{"formula": "wurtzite ZnO", "sg": "P63mc", "case": "Li on Zn's site next to Mg on Zn's site, charge -1, atom: Li with 4 O at 1.97 to 1.98 Å, part of the defect", "xc": "PBEsol ΔSCF on r²SCAN geometries", "remark": "such values missed their lab check, which had only other elements", "Li 1s binding energy minus that of lithium substituting for zinc in charge state -1 [eV]": 0.01}
{"formula": "low quartz (SiO₂)", "case": "complex of the Li interstitial and Si-site C (Liᵢ–C_Si), charge -1, atom: Li with 3 O at 1.74 to 2.32 Å, part of the defect", "xc": "HSE06 ΔSCF on r²SCAN geometries", "remark": "such values missed their lab check, which had only other elements", "Li 1s binding energy minus that of interstitial lithium in charge state +1 [eV]": -4.33}
{"formula": "InGaZnO₄", "sg": "P2/m", "case": "complex of Zn-site Li and O-site F (Li_Zn–F_O), Ga and Zn ordered in rows, charge 0, on the O site with 1 Zn at 1.98 Å and 3 In at 2.15 to 2.17 Å, atom: Li with 4 O at 1.94 to 2.18 Å and 1 F at 2.10 Å, part of the defect", "xc": "PBEsol ΔSCF on r²SCAN geometries", "remark": "such values missed their lab check, which had only other elements", "Li 1s binding energy minus that of lithium substituting for zinc in charge state -1 [eV]": 0.56}
{"formula": "Si", "case": "complex of the Li interstitial and substitutional In (Liᵢ–In_Si), charge 0, atom: Li with 9 Si at 2.49 to 2.77 Å and 1 In at 2.50 Å, part of the defect", "xc": "HSE06 ΔSCF on r²SCAN geometries", "remark": "such values missed their lab check, which had only other elements; one k-point can split like atoms by about 0.3 eV", "Li 1s binding energy minus that of interstitial lithium in charge state +1 [eV]": -0.49}